Calculated properties

Crystal & System & Theory & Remark & log10 of the net turnover frequency in s⁻¹ at 150 °C, neglecting competing reactions & log10 of the net turnover frequency in s⁻¹ at 250 °C, neglecting competing reactions & log10 of the net turnover frequency in s⁻¹ at 350 °C, neglecting competing reactions & log10 of the net turnover frequency in s⁻¹ at 450 °C, neglecting competing reactions \\
\hline
hydroxylated monoclinic ZrO2(-111), with 4.5 bridging OH per nm² & reaction Ru(EtCp)2 → Ru(EtCp)* + EtCp* (Ru(EtCp)2 = bis(ethylcyclopentadienyl)ruthenium), 1.33 nm² cell, gas at 10 Pa & transition-state theory on HSE06-D3(BJ)//r²SCAN+rVV10 & r2SCAN+rVV10 missed its lab check on sticking probabilities; the product can fall back, so it assumes a further step that takes 1 s; the saddle may be that of another motion; with estimated vibrations & -23.0 & -20.8 & -19.9 & -19.2 \\